crystal	symmetry	method	remark	net spin moment [μB per atom]
Pr6Dy9H4O15F11	Cm, monoclinic	r2SCAN	4f moments left out	0.00